DFT results

| formula | space group | system | method | result | experiment |
|---|---|---|---|---|---|
| (11-20) W<sub>2</sub>TeS<sub>3</sub> surface | P3m1, trigonal | - | r2SCAN | surface energy per unit area 1.51 J/m2 | - |
| Sc4Bi3Te | Cmmm | - | r²SCAN+rVV10 | volume per atom 26.4 A^3/atom | - |
| Sc3Ta2Pb2B8 | Immm | - | r2SCAN | particle elongation (Gibbs–Wulff construction) 1.1; flatness of the minimum-surface-energy crystal shape 7.23; fractional area of the dominant set of symmetry-equivalent faces on the Wulff polyhedron 79 %; surface energy weighted by Wulff facet area fractions 0.59 J/m2; formation energy at a particle size of 5 nm -0.628 eV/atom; Wadell sphericity of the Wulff polyhedron 0.51 | - |
| SnGe2Si | I-42d | - | r²SCAN+rVV10 | volume per atom 24.4 A^3/atom | - |
| cadmium silicon diphosphide chalcopyrite | - | - | G0W0 with spin-orbit coupling | calculated electronic band gap 2.12 eV | band gap = 2.2 eV (chalcopyrite, 298 K) |
| TiPd4Zn3 | P21 | (100) surface | r2SCAN | surface energy per unit area 1.39 J/m2 | - |
| (10-13) CoAl<sub>3</sub> surface | P6<sub>3</sub>/mmc, hexagonal | non-spin-polarized | r2SCAN | WF 4.40 eV | - |
| rhombohedral cadmium titanium oxide | - | - | PBEsol | shear modulus G 52 GPa; tensile modulus 142 GPa | CdTiO3 (perovskite, Pnma): shear modulus = 98 GPa (isotropic aggregate value) |
| BeCN<sub>2</sub> | I-42d, tetragonal | - | r2SCAN | volume per atom 9.4 A^3/atom | - |
| CaYMnNbO<sub>6</sub> | Pc, monoclinic | - | r2SCAN | ρ 5.09 g cm⁻³; energy above the convex hull of competing phases 5 meV per atom; energy of cohesion 6.41 eV/atom | - |
| Nb3Ir5 | P4/mmm | - | r2SCAN | shear modulus G 160 GPa; tensile modulus 408 GPa | - |
| Li<sub>2</sub>MgHfO<sub>4</sub> | I-4m2, tetragonal | neutral O vacancy (V<sub>O</sub>), oxygen-rich environment | r2SCAN | formation energy E<sub>f</sub> 7.32 eV | - |